zinc monoxide, zinc-site iron, net spin 5 μB at charge +1 and 4 μB at charge 0 / HISS (remark: such values missed their lab check) / vertical photoionization energy (electron release from charge 0) 1.88 eV / vertical emission energy if radiative (hole capture at charge 0) 1.58 eV
m-hafnium(IV) oxide, hafnium-site lutetium next to an oxygen vacancy, on the O site with 3 Hf neighbours at a mean 2.08 Å, net spin 0 μB at charge -1 and 1 μB at charge -2 / r²SCAN (remark: the pair isn't bound at some charges; one charge would lose its carrier to a band; such energies were too low in their lab check) / vertical photoionization energy (electron release from charge -2) 0.59 eV
elemental silicon, substitutional carbon impurity next to the chlorine interstitial, net spin 1 μB at charge 0 and 0 μB at charge -1, in a metastable form at charge 0 / r²SCAN (remark: it has rearranged away from the named sites; such energies were too low in their lab check) / vertical photoionization energy (electron release from charge -1) 0.20 eV / vertical emission energy if radiative (hole capture at charge -1) 0.57 eV
m-zirconium(IV) oxide, zirconium-site manganese, net spin 4 μB at charge +1 and 3 μB at charge 0 / r²SCAN (remark: the spin is unsure; the host also self-traps holes; such energies were too low in their lab check) / vertical photoionization energy (hole release from charge +1) 0.83 eV
ordered Hf0.5Zr0.5O2 in Pc, oxygen-site carbon, on the O site with 2 Hf + 2 Zr neighbours at a mean 2.19 Å, net spin 1 μB at charge +5 and 0 μB at charge +4 / r²SCAN (remark: it has rearranged away from the named sites; one charge is never the lowest (negative U); an unsure charge correction; a lower structure may be missing; the host also self-traps holes; such energies were too low in their lab check) / vertical photoionization energy (hole release from charge +5) 2.53 eV
hexagonal germanium(IV) oxide, oxygen-site fluorine, net spin 1 μB at charge 0 and 0 μB at charge -1, in a metastable form at charge 0 / HISS (remark: one charge is never the lowest (negative U); it has rearranged away from the named sites; such values missed their lab check) / vertical photoionization energy (electron release from charge -1) 5.01 eV / vertical emission energy if radiative (hole capture at charge -1) 1.90 eV
rutile (titanium(IV) oxide), titanium-site osmium, net spin 1 μB at charge -1 and 0 μB at charge -2 / DD-r²SCAN (remark: the spin is unsure; depends on the cell's size; such values missed their lab check) / vertical photoionization energy (electron release from charge -2) 0.88 eV
gallium monophosphide, gallium-site tantalum, net spin 2 μB at charge 0 and 1 μB at charge -1 / r²SCAN (remark: the spin is unsure; such energies were too low in their lab check) / vertical photoionization energy (electron release from charge -1) 0.10 eV / vertical emission energy if radiative (hole capture at charge -1) 1.75 eV
aluminium nitride, aluminum-site vanadium, net spin 2 μB at charge 0 and 3 μB at charge -1 / r²SCAN (remark: such energies were too low in their lab check) / vertical photoionization energy (electron release from charge -1) 1.46 eV / vertical emission energy if radiative (hole capture at charge -1) 3.45 eV / vertical photoionization energy (hole release from charge 0) 4.89 eV
hexagonal lanthanum sesquioxide, interstitial oxygen, net spin 0 μB at charge 0 and 1 μB at charge -1, in a metastable form at charge -1 / r²SCAN (remark: one charge is never the lowest (negative U); depends on the cell's size; such energies were too low in their lab check) / vertical photoionization energy (electron release from charge -1) 0.92 eV
beta-trisilicon tetranitride in P6_3/m, silicon-site carbon next to a nitrogen vacancy, on the N site with 3 Si neighbours at a mean 1.74 Å, net spin 0 μB at charge -1 and 1 μB at charge -2, in a metastable form at charge -2 / HISS (remark: such values missed their lab check) / vertical photoionization energy (electron release from charge -2) 1.53 eV / vertical emission energy if radiative (hole capture at charge -2) 5.09 eV
4H-SiC in P63mc, C on Si's site next to P on Si's site, on the quasi-cubic site of Si and the quasi-cubic site of Si, net spin 0 μB at charge +1 and 1 μB at charge 0 / DD-r²SCAN (remark: one charge is never the lowest (negative U); such values missed their lab check) / vertical photoionization energy (electron release from charge 0) 1.71 eV / vertical emission energy if radiative (hole capture at charge 0) 1.80 eV